Q: What does r2SCAN+DMFT at 600 K give for Sr<sub>4</sub>TiTa<sub>3</sub>O<sub>12</sub> in #123 (double counting: following, kelvin: 600)?
A: The magnetic ions' share of the states at the poorer edge of the gap by DMFT, taken as 0 if there is no gap or a wide band sets it is 0.00 %.

Q: What does a thermal average over PBEsol's bands (fitted to HSE06's, with spin-orbit coupling) give for WMoSe4 in P-6m2 (carriers: holes)?
A: The holes' conductivity mass on HSE06's bands is 0.537 mₑ.

Task: estimate the hybrid DFT (HSE06) result for RuAsTe in #14.
Answer: theoretical band gap 0.8 eV

Task: estimate the DFT (r2SCAN) result for CaLaInO<sub>2</sub> in #107.
Answer: density 4.80 g/cm³, energy above competing phases 270 meV/atom, cohesive energy 5.22 eV/atom and states at Fermi level 0.27 per eV per atom